First-principles data

Compound	Symmetry	Theory	Bulk modulus B0 [GPa]
FeV2	P-3m1	SevenNet-l3i5 (machine-learned potential)	143
Pd2Co7La3	R-3m	PET-OMat-S (machine-learned potential)	100